First-principles data

CsAgBi3 (I4mm) by PBE with spin-orbit coupling => mean spin splitting at the Fermi level in PBE 242 meV